Calculated properties

gas-phase reaction Zr(allyl)(NMe2)3 → Zr(NMe2)3 + allyl | ωB97M(2)//PBE0-D3(BJ) (remark: not checked against measurements) | bond dissociation enthalpy at 298 K 276.2 kJ/mol
L12 Cu3Au [Pm-3m], r2SCAN structure | HSE06 + Boltzmann transport with a constant mean free path (remark: the same calculation in r2SCAN missed its lab check; the mean Hall coefficient's sign depends on the scattering that is assumed) | ordinary weak-field Hall coefficient at 295 K (negative if electron-like) 0.011 ×10⁻¹⁰ m³/C
rupture of the silicon–oxygen bond of the low-k organosilicate model compound Si(CH3)3-OSiH3 by HF in an aqueous medium, 3 further explicit waters, etchant at 1 mol/L, associative path | r2SCAN-D4/SMD//B3LYP-D4 (remark: this method missed its lab check; in ωB97M-V/SMD it lies below a neighboring minimum, so is no barrier from that side) | Gibbs energy of the first transition state relative to the separated reactants (Si-F forms and 2 H transfers, 25 °C) 100.8 kJ/mol | Gibbs energy of the second transition state relative to the separated reactants (Si-O breaks and 2 H transfers, 25 °C) 97.6 kJ/mol
a-SiO2 functionalized with OH at 4.1 groups/nm², surface O atom (bonded to Si, and to N of the adsorbate; 0.4 Å below the adsorbate-free surface's top heavy atom) beside reacted NH (turned into NH2 (with H from the slab, on O)), coverage 0.69 per nm² | r2SCAN ΔSCF on r2SCAN+rVV10 geometries (remark: its lab check passed, but had no case like this; one small patch, and a learned potential made the glass; the surface is metastable, as it has a lower form; other products may be lower) | core-level O 1s binding energy (from the vacuum level of the adsorbate-free surface, calibrated to one measured line) 538.96 eV | core-level O 1s binding-energy shift (relative to the substrate's own line) 0.75 eV | initial-state part of the O 1s shift (relative to the substrate's own line) 0.57 eV | final-state (screening) part of the O 1s shift (relative to the substrate's own line) 0.18 eV
CHOH(a) → CH(a) + OH(a), Al3Sc(111), Al/Sc termination | rev-vdW-DF2 (remark: this method missed its lab check) | activation barrier from the adsorbed reactant 0.38 eV
a-In–Ga–Zn–O with cation ratio In:Ga:Zn = 3:1:1, O atom (bonded to 1 In, 2 Ga and 1 Zn; 3.29 Å from the defect) at interstitial H (charge +1; as a hydroxyl; nearest metals In at 2.5 Å, Ga at 2.6 Å, In at 2.7 Å, In at 2.7 Å and In at 2.8 Å) | HSE06 on r2SCAN geometries (remark: such values missed their lab check; a learned potential made the glass; the sign means little, as η is near 1) | quadrupole coupling C_Q of ¹⁷O 1.67 MHz
β-Si3N4 [P6_3/m], Ta at the Si position (Ta_Si), in its lowest form at each charge | DD-r2SCAN (remark: the spin is unsure; not checked against measurements) | relaxation volume (charge -1, Fermi level at the valence band top) 11.5 Å³ | relaxation volume (charge -1, Fermi level at the conduction band bottom) 9.2 Å³ | slope of the formation energy with tensile biaxial strain in the (001) plane (charge -1, Fermi level at the valence band top) -238 meV/% | slope of the formation energy with tensile strain under uniaxial stress along [100] (charge -1, Fermi level at the valence band top, minimum over orientations) -158 meV/% | slope of the formation energy with tensile strain under uniaxial stress along [100] (charge -1, Fermi level at the valence band top, maximum over orientations) 8 meV/%
a-In–Ga–Zn–O with cation ratio In:Ga:Zn = 2:2:1, Ga atom (neighbours O at 1.83, 1.89, 1.95 and 2.01 Å; H at 1.82 Å; nearest metal In at 3.03 Å; 1.82 Å from the defect) at interstitial H (charge -1; as H on metal; nearest metals Ga at 1.8 Å, In at 1.9 Å, Ga at 2.8 Å, In at 3.1 Å and In at 3.3 Å) | HSE06 ΔSCF on r2SCAN geometries (remark: not checked against measurements; a learned potential made the glass; usually not the lowest form at this charge; without the cell's charged background, about 0.2 eV higher per unit of positive charge) | core-level Ga 2p binding-energy shift (relative to its element's mean in the defect-free film) -0.28 eV
non-polar orthorhombic (Pbcn) Hf0.5Zr0.5O2 with In on 6.25% of the cation sites and Ta on 6.25% of the cation sites, stress-free, one quasi-random Hf14Zr14In2Ta2O64 cell | DFT (PBEsol) (remark: not checked against measurements) | shortest edge of the pseudocubic cell 4.931 Å | middle edge of the pseudocubic cell 5.199 Å | longest edge of the pseudocubic cell 5.709 Å
polar orthorhombic ZrO2 (space group 29) with cation-site Gd at 6.25% and compensating O vacancies on 1.56% of the O sublattice, clamped to the polar phase's (001) plane at -3% biaxial strain, in its own lowest orientation, one quasi-random Zr30Gd2O63 cell | DFT (PBEsol) (remark: not checked against measurements) | energy relative to the polar Pca21 film -55.1 meV per formula unit
gas-phase dissociative electron attachment e⁻ + MgCl(OtBu) → MgCl⁻ + OtBu | ωB97M-V//ωB97X-D3(BJ) (remark: not checked against measurements) | thermochemical threshold energy at 0 K 2.53 eV
S vacancy near the interface between amorphous Al2O3 and monolayer MoS2, Al2O3 on top, 1.5 Å into the monolayer MoS2 from interface 2, at a site bonded to 3 Mo | TASK (remark: one site in one model; a nearby site is lower; a lower state of another sort isn't counted; a broken-symmetry spin state; the same calculation in HSE06 missed its lab check) | effective correlation energy U (charge 0) 1.34 eV | effective correlation energy U (charge -1) 0.61 eV